First-principles data

Calculations on interstitial Si in MoSi2 (I4/mmm) with r2SCAN + dilute-defect thermodynamics (remark: not checked against measurements; may not be converged with the cell's size) yield an effective E_f of the defect in stoichiometric material at low T of 5.23 eV.
Calculations on the isolated neutral Li–Mn diatomic system (lowest unrestricted SCF solution located) with scalar-relativistic r2SCAN (remark: spin-contaminated, so the true ground state's may differ) yield an excess of α over β electrons at an interatomic distance of 2 Å of 4, an excess of α over β electrons at an interatomic distance of 2.2 Å of 4 and an excess of α over β electrons at an interatomic distance of 2.4 Å of 4.
Calculations on the gas-phase dissociative ionization e⁻ + AlF3(PMe3) → AlF3⁺ + PMe3 + 2 e⁻ with ωB97M-V//ωB97X-D3(BJ) (remark: not checked against measurements) yield a thermochemical onset at 0 K of 15.64 eV.
Calculations on B on Si's site next to C on Si's site in 4H-SiC (P63mc) (4H polytype, charge +1, C1 symmetry, local vibrational mode: the 5th highest of 5 found about its light atoms, mostly of atoms other than the defect's C and B, in a phonon gap) with r²SCAN (remark: the structure may be metastable in r2SCAN; the structure changed as it relaxed; further local modes may be missing) yield a fraction of the mode's kinetic energy on a C atom 1.63 Å from the defect's B atom (larger fraction of 2 such atoms) of 0.31, a kinetic energy fraction of the mode localized on the smaller contributor of the 2 C neighbors at 1.63 Å from the defect B of 0.16, a proportion of the vibrational mode's kinetic energy localised on one carbon atom 1.85 Å from the defect's carbon of 0.06, a proportion of the vibrational mode's kinetic energy localised on one carbon atom 1.62 Å from the defect's carbon of 0.06, a mode kinetic energy fraction on the defect B of 0.06 and a kinetic energy fraction of the mode localized on a C neighbor at 1.64 Å from the defect B of 0.05.
Calculations on the reaction O-H* + TiBr4 → O-TiBr3* + HBr on amorphous SiO₂ with 4.1 OH/nm² (supercell area 1.45 nm², p_gas = 10 Pa) with transition-state theory on optB88-vdW//r2SCAN+rVV10 (remark: r2SCAN+rVV10 missed its lab check on sticking probabilities; a higher saddle may lie on the way; a lower path may exist; one patch of a glass that a learned potential made; the slab has a lower form) yield a log10(k_rev/s⁻¹) at 250 °C of 9.0 and a log10 of the probability of reaction per gas-surface collision at 250 °C of -2.7.
With r2SCAN with semicore states, we obtain for a Ga atom (bonded to 4 O at 1.83 to 1.89 Å) in amorphous InGaZnO₄ quenched at 270 K/ps (quenched structure 1, no defects) (remark: such values missed their lab check; a learned potential made the glass; the sign means little, as η is near 1) a ⁷¹Ga quadrupole coupling constant (C_Q) of 14.0 MHz.
With r²SCAN, we obtain for Cu self-diffusion along the Σ11 (332)[1-10] symmetric tilt grain boundary in fcc Cu (remark: this method missed its lab check) a vacancy formation energy Ev^f (Cu) of 0.63 eV and a formation energy of the Cu self-interstitial atom (SIA) of 0.76 eV.
Calculations on N_O in amorphous In-Ga-Zn-O (In:Ga:Zn = 1:3:2) (oxygen position formerly bound to gallium (1.84 Å), zinc (1.88 Å) and indium (2.22 Å)) with HSE (remark: a learned potential made the glass; not checked against measurements, and a related check on crystals missed; one site in one model) yield a transition level (+1/-1) above Ev of 1.38 eV.
With r2SCAN+rVV10//rev-vdW-DF2, we obtain for IrF₃(ads) → IrF₂(ads) + F(ads) on Si-terminated IrSi(011) (axes b < a < c) (remark: the same calculation in rev-vdW-DF2 missed its lab check; further bonds break past the saddle) an activation energy (Ea) relative to the adsorbed reactant state of 0.20 eV.
With r2SCAN+rVV10, we obtain for the reaction Si-H + H2O → Si-OH + H2 of one molecule with one Si-H bond in hydrogenated amorphous silicon, with 10% H (modelled as H12Si108) (at one 1.49 Å bond picked as typical, with the attacked Si bonded to H at 1.49, H at 1.49, Si at 2.30 and Si at 2.30 Å, and the leaving H to 1 Si, at the transition state) (remark: a learned potential made the glass) an imaginary vibrational frequency with the remaining glass atoms frozen of 1199 cm⁻¹, a separation between the Si under attack and the departing H of 1.72 Å, a Si–O distance (attacked atom to the molecule's O) of 1.84 Å, a d(O_molecule–H_transferred) of 1.13 Å and a separation between the leaving and transferred hydrogen atoms of 1.18 Å.
Calculations on the (1 0 1) diplatinum silicide surface (I4/mmm) (outer planes as cut: Si/Pt/Pt/Si at depths of 0.0/0.8/2.5/3.3 Å, axes: 4.0 × 4.0 × 6.0 Å) with rev-vdW-DF2 (remark: not checked against measurements) yield a surface energy per unit area (at mid-range chemical potentials) of 1.89 J m⁻², a surface energy per unit area (Si-poor limit) of 2.30 J m⁻² and a surface energy per unit area (Si-rich limit) of 1.48 J m⁻².
Calculations on an In atom (neighbours O at 2.08, 2.18, 2.20, 2.31 and 2.34 Å; H at 1.81 Å; nearest metal Ga at 3.10 Å; 1.81 Å from the defect) at an O vacancy holding one H (charge +1; as H on metal; the missing O was bonded to 3 In; nearest metals In at 2.0 Å, In at 2.2 Å, In at 2.5 Å, Ga at 3.4 Å and In at 3.4 Å) in amorphous In-Ga oxide (In:Ga = 1:1) with r2SCAN ΔSCF (remark: not checked against measurements; a learned potential made the glass; without the cell's charged background, about 0.2 eV higher per unit of positive charge) yield an In 3d core-level binding energy shift relative to the In average in the defect-free film of 0.31 eV.